[LDA] triclinic GaAl₅As₄Sb₂ [P1], Zn incorporated on the Al sublattice (site 3 of 5), substitution level 1/10 (remark: doubtful: it includes the strain energy of another functional's geometry): energy of substitution = 0.9 eV